Within DFT-r2SCAN, Te_{Se} in Pd3Tl2Se2 (space group R-3m) (1 in 8) is found to have an average DOS within approximately ±0.4 eV of the Fermi level of 0.506 states/eV per atom.
Hf substituting for Cu in PtCu3 (space group Pm-3m) (1 in 24) was studied in BEEF-vdW, where its average DOS within approximately ±0.4 eV of the Fermi level equals 0.308 states/eV per atom.
O_{N} (next to 1 Ti and 3 W) in TiWN2 (space group P3m1) (6.25% O) was studied in SCAN, where its average DOS within approximately ±0.4 eV of the Fermi level equals 0.467 states/eV per atom.
Within HSEsol, Ga_{Au} (next to 2 In, 4 Mg and 3 Y) in Mg2Y3Au3In (space group Cm) (1 in 9) is found to have an average DOS within approximately ±0.4 eV of the Fermi level of 0.476 states/eV per atom.
Zn substituting for Nb in A15 Nb3Ge (space group Pm-3n) (1 in 24) was studied in DFT (LDA), where its average DOS within approximately ±0.4 eV of the Fermi level equals 0.920 states/eV per atom.
Within r2SCAN+rVV10, Sc4ZrCu (space group P4/mmm) is found to have an average DOS within approximately ±0.4 eV of the Fermi level of 1.218 states/eV per atom.
Neutral Ta_{Mo} (next to 1 S and 5 Se) in TaMo2S3Se3 (space group Cm) (27-atom cell) was studied in r2SCAN+SOC, where its average DOS within approximately ±0.4 eV of the Fermi level equals 0.402 states/eV per atom.
As_{Sb} in Y5Sb3 (space group P6_3/mcm) (1 in 12) was studied in HSE03, where its average DOS within approximately ±0.4 eV of the Fermi level equals 0.664 states/eV per atom.
L10 VIr (space group P4/mmm) was studied in optB86b-vdW, where its average DOS within approximately ±0.4 eV of the Fermi level equals 1.087 states/eV per atom.
Within DFT-r2SCAN, Ga_{Si} (site 3 of 4) in Pt3Ni3Ge2Si4 (space group Pmm2) (1 in 16) is found to have an average DOS within approximately ±0.4 eV of the Fermi level of 0.249 states/eV per atom.
Within TM, Sb_{Ge} (5-fold site) in LaNiGe3 (space group I4mm) (1 in 15) is found to have an average DOS within approximately ±0.4 eV of the Fermi level of 0.306 states/eV per atom.
Within vdW-DF2, Sr2Au3ZnGa4 (space group P-4m2) is found to have an average DOS within approximately ±0.4 eV of the Fermi level of 0.464 states/eV per atom.
Within DFT-PBEsol, neutral V_{Pd} in BaLaPd2As2 (space group P-3m1) (24-atom cell) is found to have an average DOS within approximately ±0.4 eV of the Fermi level of 0.371 states/eV per atom.
V5Tl (space group Cmmm) was studied in WC, where its average DOS within approximately ±0.4 eV of the Fermi level equals 0.940 states/eV per atom.
delta-tungsten mononitride (space group P-6m2) was studied in BLYP, where its average DOS within approximately ±0.4 eV of the Fermi level equals 0.532 states/eV per atom.
Neutral Al_{Zn} in Y3Zn2Al3 (space group Cmcm) (48-atom cell) was studied in DFT-PBEsol, where its average DOS within approximately ±0.4 eV of the Fermi level equals 0.699 states/eV per atom.
Neutral In_{Ba} in Ba2Ag3In6 (space group P31m) (33-atom cell) was studied in BEEF-vdW, where its average DOS within approximately ±0.4 eV of the Fermi level equals 0.505 states/eV per atom.
Au_{Pt} (site 1 of 4) in CoPt4Ni3Si8 (space group Pm) (1 in 8) was studied in r2SCAN-L, where its average DOS within approximately ±0.4 eV of the Fermi level equals 0.272 states/eV per atom.
Neutral V_{Cu} (site 2 of 2) in tricopper silicide (Cu3Si) (space group Pmmn) (32-atom cell) was studied in DFT-r2SCAN, where its average DOS within approximately ±0.4 eV of the Fermi level equals 0.270 states/eV per atom.
Neutral Mo_{Pt} in MoCr4Pt (space group F-43m) (24-atom cell) was studied in MS1, where its average DOS within approximately ±0.4 eV of the Fermi level equals 0.950 states/eV per atom.
NbCo4Ni (space group F-43m) was studied in r2SCAN-L, where its average DOS within approximately ±0.4 eV of the Fermi level equals 1.302 states/eV per atom, its near-EF spin polarization equals -60.98 % and its highest spin moment of any atom equals 1.418 Bohr magnetons.
Within DFT-HSE06, Cr_{W} in TaWMo3N5 (space group P3m1) (1 in 4) is found to have an average DOS within approximately ±0.4 eV of the Fermi level of 0.359 states/eV per atom, a near-EF spin polarization of -0.73 % and a highest spin moment of any atom of 2.693 Bohr magnetons.
Within optB86b-vdW, SrMg5In2 (space group Immm) is found to have an average DOS within approximately ±0.4 eV of the Fermi level of 0.395 states/eV per atom.
Within DFT-PBEsol, O substituting for N in RhCo3N (space group Pm-3m) (1 in 8) is found to have an average DOS within approximately ±0.4 eV of the Fermi level of 1.217 states/eV per atom, a near-EF spin polarization of -49.25 %, a net spin magnetization integrated over the cell of 46.22 Bohr magnetons and a highest spin moment of any atom of 1.604 Bohr magnetons.